First-principles data

With vdW-DF2, we obtain for SiH3 adsorbed on bare Co(0001) (coverage 1.19 per nm², intact) a shortest adsorbate–surface Si–Co distance of 2.29 Å.

With a collision-limit estimate on ωB97M(2)//PBE0-D3(BJ), we obtain for the gas-phase reaction [TiH4]2 → 2 TiH4 (remark: not checked against measurements) an upper limit of log10 k∞ (k∞ in s⁻¹) at 200 °C of -5.9, an upper limit of log10 k∞ (k∞ in s⁻¹) at 300 °C of -2.1 and an upper limit of log10 k∞ (k∞ in s⁻¹) at 400 °C of 0.7.

With LAK on r2SCAN geometries, we obtain for a Zn atom (bonded to 4 O; 2.45 Å from the defect) at interstitial H (charge -1; as a hydroxyl; nearest metals Zn at 2.4 Å, Zn at 2.4 Å, Zn at 2.6 Å, In at 2.6 Å and In at 2.7 Å) in amorphous In-Ga-Zn-O (In:Ga:Zn = 3:1:2) (remark: such values missed their lab check; a learned potential made the glass; it may ionize in a larger cell; metals trap two of the electrons, and in HSE06 such forms are almost never as stable as charge +1; the sign means little, as η is near 1) a ⁶⁷Zn C_Q of 22.8 MHz.

With DFT (PBEsol), we obtain for Sb on Al's site at the 1/2⟨110⟩ edge dislocation in Al (Fm-3m) (Burgers vector 1/2⟨110⟩, line along ⟨112⟩, glide plane (111), one defect per 9.8 Å of line) a distance between Sb and its closest neighboring atom in the bulk of 2.93 Å and a Löwdin partial charge of Sb in bulk material of 0.33 e.